Hf2Cr3Al (R-3m) / r2SCAN / energy of formation: -0.06 eV/atom
CsKMgBr4 (P21/m, #11) / r2SCAN+rVV10 / electron mass (at 18° from c): 0.36 m_e / electron mass (at 18° from the normal to the bc plane): 0.37 m_e / electron mass (along b): 0.38 m_e
SrPt3In3 (P63/m, #176) / r2SCAN / width of hyperbolic range: 0.00 eV / mean interband ε2 from 800 to 2500 nm: 48
CaSc2Se4 (Cmcm, #63) / r2SCAN / field gradient Vzz (Ca): 2.59 ×10²¹ V/m² / field gradient's asymmetry (Ca): 0.30 / quadrupole coupling size (Ca): 2.56 MHz / highest NQR line (Ca): 0.543 MHz / field gradient Vzz (Sc): -1.89 ×10²¹ V/m² / field gradient's asymmetry (Sc): 0.25